PET-OMat-S (machine-learned potential) run on rhombohedral SnPb₃S₈ [R3̄, #148] (remark: doubtful: the cell and its end members may not have kept one structure) finished: formation energy referenced to the Pa3̄ phases of PbS₂ and SnS₂ = 0.280 meV atom⁻¹